crystal & case & functional & remark & activation energy of the reaction from the adsorbed state, from the local Arrhenius slope at 250 °C [eV] & log10 of the surface reaction rate constant relative to the adsorbed state, k in s⁻¹, T = 250 °C & common logarithm of the rate coefficient for the reverse process (per second) at 250 °C & log10 of the reaction probability per impingement at T = 250 °C \\
\hline
a-SiO2 (4.1 OH/nm²) & reaction O-H* + Hf(NO3)4 → O-Hf(NO3)3* + HNO3 at a full inhibitor layer of bis(dimethylamino)dimethylsilane (bound by SiMe2(NMe2)2 + H* → SiC4H12N* + C2H7N; 2.1 per nm²), less one molecule per cell,, 1.45 nm² supercell, gas pressure 10 Pa & transition-state theory on rev-vdW-DF2//r²SCAN+rVV10 & not checked against measurements; one patch of a glass that a learned potential made; the reference layer relaxed to a lower form; the slab has a lower form; with estimated vibrations & 0.26 & 8.7 & 13.0 & -3.9 \\